Computed values

HSE06 ΔSCF on r2SCAN geometries run on HfZrO4 [Pc], Mg on Hf's site next to a vacancy of O, polar orthorhombic phase, Hf and Zr in alternate (001) planes, charge -2, on the O site with 2 Hf at 2.13 to 2.25 Å and 2 Zr at 2.13 to 2.26 Å, atom: Hf with 6 O at 2.06 to 2.21 Å, 2.1 Å from the defect (remark: such values missed their lab check, which had only other elements; the frozen core may make Hf's shifts 10 to 20% too large) finished: ΔBE(Hf 4f) vs. defect-free bulk = -1.26 eV
PBEsol ΔSCF on r2SCAN geometries run on TiN(001)/a-HfO2/TiN(001) stack with 5.2 extra O atoms per nm², Hf atom (bonded to 7 O at 2.09 to 2.23 Å and 1 N at 2.66 Å; 2.6 Å into the amorphous HfO2 from the electrode's outer plane) in a stack (remark: atoms' shifts narrowly missed their lab check; one small model of the interface; the stack has a lower, rebuilt form; the shift's zero is unsure by a few tenths of an eV; the frozen core made Hf's shifts 21% too large in test molecules) finished: Hf 4f BE shift (reference: mean peak position in amorphous HfO2, 3–5.5 Å from the metal) = -0.11 eV, initial-state contribution to the Hf 4f core-level shift relative to the mean line in the amorphous HfO2 at 3 to 5.5 Å from the metal = 0.04 eV, core-hole screening contribution to the Hf 4f shift with respect to the average line in the amorphous HfO2 between 3 and 5.5 Å from the metal = -0.15 eV
PBEsol ΔSCF on HSE06 geometries run on a-HfO2 on a-SiO2, Hf atom (bonded to 6 O at 1.97 to 2.63 Å; 5.0 Å into the amorphous HfO2 from the interface) in a stack (remark: atoms' shifts narrowly missed their lab check; one small model of the interface; the frozen core made Hf's shifts 21% too large in test molecules) finished: Hf 4f core-electron binding energy shift (ΔCEBE), with the a-HfO2 interior average set to zero = -0.27 eV, initial-state component of the hafnium 4f chemical shift from the mean peak position inside the amorphous HfO2 = -0.34 eV, final-state screening component of the Hf 4f XPS shift from the mean line in the bulk-like region of the amorphous HfO2 = 0.07 eV
r2SCAN ΔSCF run on monoclinic HfO2, Zr_Hf–O_i complex, charge +2, atom: Hf with 8 O at 2.04 to 2.27 Å, 2.3 Å from the defect (remark: such values missed their lab check, which had only other elements; the frozen core may make Hf's shifts 10 to 20% too large) finished: ΔBE(Hf 4f) vs. defect-free bulk = 0.73 eV, initial-state Hf 4f binding-energy shift with respect to the pristine crystal = 0.75 eV, final-state contribution to the Hf 4f core-level shift relative to the perfect crystal = -0.02 eV